Simulation summary

r²SCAN gives hexagonal ErMg2 in P63/mmc a σ_abs/V for a small spherical nanoparticle in water at λ = 400–700 nm of 23 μm²/μm³ and a σ_abs/V for a small spherical nanoparticle in water at λ = 700–1350 nm of 5.3 μm²/μm³. r²SCAN predicts that Sc2Ir2O7 in Fd-3m has a σ_abs/V for a small spherical nanoparticle in water at λ = 400–700 nm of 0.86 μm²/μm³ and a σ_abs/V for a small spherical nanoparticle in water at λ = 700–1350 nm of 10 μm²/μm³. r²SCAN+rVV10 predicts that monoclinic Ba2CaYSe4 in P2/m has a σ_abs/V for a small spherical nanoparticle in water at λ = 400–700 nm of 1.2 μm²/μm³ and a σ_abs/V for a small spherical nanoparticle in water at λ = 700–1350 nm of 23 μm²/μm³. r²SCAN gives tetragonal Cu15AuAl4 in P4/mmm a σ_abs/V for a small spherical nanoparticle in water at λ = 400–700 nm of 25 μm²/μm³ and a σ_abs/V for a small spherical nanoparticle in water at λ = 700–1350 nm of 1.4 μm²/μm³. r²SCAN predicts that tetragonal La2Rh5Sb2 in P4/mmm has a σ_abs/V for a small spherical nanoparticle in water at λ = 400–700 nm of 19 μm²/μm³ and a σ_abs/V for a small spherical nanoparticle in water at λ = 700–1350 nm of 5.1 μm²/μm³. r²SCAN predicts that Ca2Cu4Ga3Ge in P-4m2 has a σ_abs/V for a small spherical nanoparticle in water at λ = 400–700 nm of 28 μm²/μm³ and a σ_abs/V for a small spherical nanoparticle in water at λ = 700–1350 nm of 3.7 μm²/μm³. r²SCAN predicts that orthorhombic LaCuZn in Pnma has a σ_abs/V for a small spherical nanoparticle in water at λ = 400–700 nm of 23 μm²/μm³ and a σ_abs/V for a small spherical nanoparticle in water at λ = 700–1350 nm of 4.6 μm²/μm³. r²SCAN predicts that Ti4NiRh in P4/mmm has a σ_abs/V for a small spherical nanoparticle in water at λ = 400–700 nm of 13 μm²/μm³ and a σ_abs/V for a small spherical nanoparticle in water at λ = 700–1350 nm of 4.0 μm²/μm³.